First-principles data

Within one-shot HSE06 on r2SCAN+rVV10 orbitals and geometries, a free-standing (001) film of 6 cation layers cut from antipolar orthorhombic (Pbca) ZrO2 (indexed on a 10.1 × 5.3 × 5.1 Å cell, bare, doped with 1 Sr for Zr and 1 O vacancy per 53 Å² cell, dopants in the second cation layer) (remark: not checked against measurements; includes a lasting rearrangement of the host) is found to have a dissolution energy of rocksalt SrO with displaced host cations forming monoclinic ZrO₂ of -0.660 eV per Sr. Within LDA on r2SCAN+rVV10 geometries, a 6-cation-layer (0001) free-standing slab of La₂O₃ in the hexagonal P-3m1 phase (Miller indices for a 3.9 × 3.9 × 6.1 Å cell, 2×2 supercell, unpassivated, 2 Sr_La + 1 V_O per 53 Å² cell, dopants in the subsurface cation layer) (remark: not checked against measurements) is found to have a solution energy (taking up rock-salt SrO and giving off hexagonal La2O3) of 0.669 eV per Sr and a doping-induced shift of the dopant-side vacuum level relative to the far-side vacuum level of 0.17 eV. an unsupported 6-cation-layer Hf₀.₅Zr₀.₅O₂ (001) slab cleaved from the antipolar Pbca phase (indexed on the 10.0 × 5.2 × 5.1 Å cell, Hf and Zr in alternate planes, clean, 1 Sr-for-Hf substitution and 1 O vacancy per surface cell of 53 Å², dopants in the middle layers) was studied in one-shot HSE06 on r2SCAN+rVV10 orbitals and geometries (remark: not checked against measurements; the doped film is only metastable; includes a rearrangement of a face), where its dissolution energy of rocksalt SrO with displaced host cations forming monoclinic HfO₂ equals 0.707 eV per Sr.